tetragonal Bi₂GaLa₇N₂ (001) (I4/mmm), terminated by La over Bi; r2SCAN+rVV10; surface energy: 0.53 J/m²
tetragonal CuLaOTe (101) (P4/nmm), terminated by La over CuO; DFT-r2SCAN; surface energy: 0.63 J/m²
hexagonal UNd₃O₆Cl₃ (11-20) (P6₃/m), terminated by Cl over Cl, half a plane of Nd, 2 O and Nd; DFT-r2SCAN; surface energy: 0.55 J/m²
cubic PrNaTe₂ (210) (Fd-3m), terminated by Pr0.5Te0.5 (out of PrNaTe2) over NaPr0.5Te1.5 (out of PrNaTe2) and PrNaTe2; r2SCAN+rVV10; surface energy: 0.69 J/m²
monoclinic Zn₂PtBa₂ (100) (C2/m), terminated by Ba over Zn, Pt and Zn; DFT-r2SCAN; surface energy: 0.63 J/m²
orthorhombic BiAuK₂ (110) (Cmcm), terminated by K over Bi; r2SCAN+rVV10; surface energy: 0.38 J/m²
pseudo-scheelite ReCsO₄ (101), terminated by O over Cs; DFT-r2SCAN; surface energy: 0.16 J/m²
Al₂MgO₄ spinel (110) (Fd-3m), terminated by half a plane of Al over O; DFT-r2SCAN; surface energy: 2.09 J/m² [experimental value: Al2MgO4 (spinel, Fd-3m): mean surface energy = 1.8 J/m² (surface enthalpy, derived indirectly, oxide melt solution calorimetry)]